First-principles data

Formula & Case & Method & Calculated smallest direct gap [eV] \\
\hline
MgO & sheet & PBEsol & 3.601 \\